Compound, Symmetry, Case, measured, Theory, Remark, Result
intermetallic CaZnGa3, I-4m2, -, -, r2SCAN, -, phonon-limited resistivity at 300 K 13.4 μΩ cm
LaYCu2O4, P-3m1, -, -, AM05, -, volume 16.7 Å³ per atom
In5AlP4As2, P3m1, (0001)-plane biaxial strain: +2.4%, -, GFN1-xTB (tight binding), -, volume 26.6 Å³ per atom
HfNbSnC, P-3m1, -, -, HISS, -, density of states within about 0.2 eV of the Fermi level 0.251 states/eV per atom
ordered In0.5Al0.5N, P-4m2, external pressure of 3 GPa, "In0.5Al0.5N (alloy, wurtzite, P63mc): optical gap = 2.56 eV (film, sputtered on sapphire, degenerate n-type 10^20-10^21 cm-3, Burstein-Moss shifted)", TASK, -, calculated smallest direct gap 2.189 eV
Mo4AlC2As, P-6m2, -, -, HSE06, -, density of states within about 0.2 eV of the Fermi level 0.549 states/eV per atom
fcc Ca, Fm-3m, +3% uniaxial strain along [111], -, HSEsol, -, density of states within about 0.2 eV of the Fermi level 0.963 states/eV per atom; mean Fermi velocity 5.654 10⁵ m/s
Na2YBiTe4 (sodium yttrium bismuth telluride), P2/m, (100)-plane biaxial strain: -1%, -, PET-OMAD-S+D3(BJ) (machine-learned potential), -, "energy relative to the unstrained cell 0.946 meV/atom; mean in-plane stress, positive in tension -0.525 GPa"
Ga2AlN2P, Cm, -, -, r2SCAN, -, lowest optical phonon at the zone centre (negative if imaginary) 137.1 cm⁻¹
BeCd2ZnTe4, I-4, -, -, MS-B86bl, -, calculated smallest direct gap 1.569 eV
Ac4N2Se3, C2/m, on the lattice of Ac4N2S3, -, r2SCAN, -, lowest optical phonon at the zone centre (negative if imaginary) 52.89 cm⁻¹
SnSi4, C2/m, -, -, PBE0, -, calculated smallest direct gap 1.602 eV
Ca2Ge3O8, C2/m, -, -, LDA, doubtful: it includes the strain energy of another functional's geometry, formation energy -2.55 eV per atom
ordered Ge0.75Si0.25, Pmma, (010)-plane biaxial strain: -1.5%, -, PBEsol, -, "energy relative to the unstrained cell 5.674 meV/atom; mean in-plane stress, positive in tension -2.664 GPa"
HfSn3S3Se5, P3m1, -, -, SevenNet-0+D3(BJ) (machine-learned potential), without LO-TO splitting, highest zone-center phonon 292 cm⁻¹
Mn2InGe (manganese indium germanide), I4mm, -, -, r²SCAN+rVV10, -, density of states within about 0.2 eV of the Fermi level 0.453 states/eV per atom; mean Fermi velocity 6.315 10⁵ m/s; spin polarisation near the Fermi level -7.71 %; largest spin moment on one atom 3.725 μB
intermetallic LiTaIrAl, F-43m, external pressure of 12 GPa, -, r2SCAN, -, lattice constant a 6.015 Å; density 12.42 g/cm³; mean distance to the nearest neighbour 2.605 Å; shortest distance from Li to its first shell of neighbours 2.605 Å; longest distance from Li to its first shell of neighbours 2.605 Å; change in volume -5.426 %
Cs2TeI4, I4/mmm, -, -, HSE06, -, lattice constant a 8.687 Å; lattice constant c 10.31 Å; density 3.846 g/cm³; mean distance to the nearest neighbour 3.268 Å
ordered InSe0.75S0.25, Cm, -, -, LDA, -, volume 27.1 Å³ per atom
Sr3GeO, Imma, -, -, HSE06, -, calculated band gap 0.60 eV
TiHfZr2, Cmmm, -, -, PET-MAD-S 1.6 (machine-learned potential), -, volume 21.9 Å³ per atom
LaY3Se8 (lanthanum yttrium selenide), Cm, -, -, PBEsol, -, density 5.411 g/cm³; mean distance to the nearest neighbour 2.693 Å; lattice constant a 16.97 Å; lattice constant b 4.530 Å; lattice constant c 9.326 Å; β of the conventional cell 117.4 °
AlY2Sc, P4/mmm, -, -, PBEsol, -, elastic constant C13 51.39 GPa; elastic constant C33 63.52 GPa; elastic constant C44 51.23 GPa; Drude plasma energy (mean over directions) 2.960 eV; Drude plasma energy (in the basal plane) 2.998 eV; Drude plasma energy (along c) 2.884 eV
NbRuP (niobium ruthenium phosphide), F-43m, -, -, r2SCAN, -, volume 16.4 Å³ per atom